compound & symmetry & case & functional & remark & result \\
\hline
Fe7Pt & No. 65 & biaxial ε_∥ = +1%, (010) plane & PBEsol & - & lattice constant a 2.881 Å; lattice constant b 4.112 Å; lattice constant c 16.06 Å; density 10.23 g/cm³; mean distance to the nearest neighbour 2.430 Å; shortest distance from Fe to its first shell of neighbours 2.409 Å \\
Co3IrNi2 & No. 10 & - & PBEsol & - & bulk modulus 252 GPa \\
ordered Mg0.5Cd0.25Hg0.25Te & No. 82 & biaxial ε_∥ = -3%, (001) plane & DD-RSH-CAM & - & calculated band gap 2.05 eV \\
BaSrIn2P2 & P-3m1 & - & MACE-MPA-0 (machine-learned potential) & without LO-TO splitting & top optical phonon 239 cm-1 \\
Ag5Al4 & No. 2 & - & SCAN+rVV10 & doubtful: it includes the strain energy of another functional's geometry & energy of formation -0.10 eV/atom \\
ordered Ca0.5Sr0.5ZrO3 & No. 121 & at 4 GPa & MACE-MPA-0 (machine-learned potential) & - & volume 13.7 Å³/atom \\
In2AlN3 & I4/mmm & - & MACE-MPA-0 (machine-learned potential) & - & volume 11.7 Å³/atom \\
Mo2WSi3C6 & No. 156 & - & r2SCAN & - & volume 11.5 Å³/atom \\
Ba3Cu2P4 & No. 12 & - & r2SCAN & - & volume 23.2 Å³/atom \\
LiTiPtGa & No. 216 & - & RPA@r²SCAN & - & energy of formation -0.82 eV/atom \\
C6H2B2Cl2O4 & No. 2 & at 6 GPa & r²SCAN+D3(BJ) & doubtful & hole mass (harmonic mean over directions) 1.144 m_e \\
Ru4Si3Ge & R3 & - & PBEsol & - & calculated smallest direct gap 0.291 eV \\
Hg6TeS3Se2 & - & two-dimensional (2D) nanosheet, strained +0.8% along both in-plane axes & r2SCAN & - & hole mass (harmonic mean over directions) 0.274 m_e; energy relative to the unstrained cell 0.429 meV/atom; mean in-plane stress, positive in tension 0.329 N/m \\
ZrNi2Si2 & No. 139 & biaxial ε_∥ = +1%, (001) plane & PBEsol & - & density of states within about 0.2 eV of the Fermi level 0.560 states/eV per atom; energy relative to the unstrained cell 1.840 meV/atom; mean in-plane stress, positive in tension 2.316 GPa \\
InI3 & - & two-dimensional (2D) nanosheet & HLE17 & doubtful & mean electron mass 2.25 m_e \\
SbGaSe2Te & No. 160 & at 4 GPa & LDA & - & volume 23.0 Å³/atom \\
NbPt3 & No. 139 & - & revTPSS & - & density of states within about 0.2 eV of the Fermi level 0.511 states/eV per atom; mean Fermi velocity 4.649 10⁵ m/s \\
HfSnPt2S8 & No. 10 & - & r²SCAN+rVV10 & - & bulk modulus 42 GPa \\
Hf2Co2Zn & No. 127 & - & MS0 & doubtful: it includes the strain energy of another functional's geometry & energy of formation -0.32 eV/atom \\
Ga6AlAsSb6 & No. 160 & at 2 GPa & PBEsol & - & volume 26.9 Å³/atom \\
alpha-O & C2/m & at 3 GPa & vdW-DF-cx & - & net moment 1.00 μB/atom \\
InB3P4 & No. 115 & - & MACE-MPA-0 (machine-learned potential) & - & bulk modulus 108 GPa \\
Mg2Cd3S3Se2 & Imm2 & +1% uniaxial strain along [001] & r2SCAN & - & mean electron mass 0.19 m_e \\
In5Ga2As2Sb5 & No. 160 & at 3 GPa & PBEsol & - & density of states within about 0.4 eV of the Fermi level 0.058 states/eV per atom \\